First-principles data

Formula	Symmetry	Case	Functional	Remark	Result
Sc5Bi	Cmmm, orthorhombic	-	GGA-PBEsol	-	volume 23.2 Å³/atom
CrMn2Si	Fm-3m, cubic	Co substitutional on Mn (CoMn), 1/16 substitution	HSE	-	substitution energy -1.03 eV
In3Ga3N4As2	Cm, monoclinic	neutral missing In atom (VIn) (next to 1 N), periodic cell with 36 atoms	r²SCAN+SOC	-	density of states within about 0.4 eV of the Fermi energy 0.114 states/eV per atom
Fe5GaP	P4/mmm	neutral Fe-on-P antisite, 28-atom cell, from the pure elements	r²SCAN	-	formation enthalpy 2.08 eV
Sc2Te3	P-1, triclinic	-	B3LYP	-	computed largest energy gap near the Fermi level 1.311 eV; computed HOMO-LUMO energy gap ΔE_HL 1.311 eV
Au4SnGeSb2	Imma	-	optB88-vdW	-	density of states within about 0.4 eV of the Fermi energy 0.418 states/eV per atom
BaGa3Al	I4mm, tetragonal	(100) face, d_slab = 11.4 Å	GGA-PBEsol	-	surface formation energy 0.82 J m⁻²
VMn2As	Fm-3m, cubic	(110) face, d_slab = 12.0 Å	PBEsol+DMFT	-	maximum dynamically screened moment of a d shell in the paramagnetic state 1.146 Bohr magnetons; maximum short-time (τ = 0) d-shell moment 2.280 Bohr magnetons; quasiparticle mass enhancement 1/Z 1.824
LaRhPF	P4/nmm, tetragonal	neutral missing F atom (VF), supercell size: 32 atoms, reference: pure elements	r²SCAN+D3(BJ)-ATM+SOC	doubtful: it includes the strain energy of another functional's geometry	formation enthalpy 6.20 eV
NiCN2	Cmcm, orthorhombic	neutral missing Ni atom (VNi), periodic cell with 32 atoms	r²SCAN	-	largest on-site spin moment 1.447 Bohr magnetons
In5AlN5As	P3m1, trigonal	neutral interstitial O atom (O_i), periodic cell with 36 atoms	HSE	-	computed largest energy gap near the Fermi level 0.414 eV; computed HOMO-LUMO energy gap ΔE_HL 0.000 eV
Y6SiTe3S2	C2/m, monoclinic	-	GGA-PBEsol	-	minimum optical phonon frequency ω_min at the Γ point (imaginary modes negative) 79.68 cm⁻¹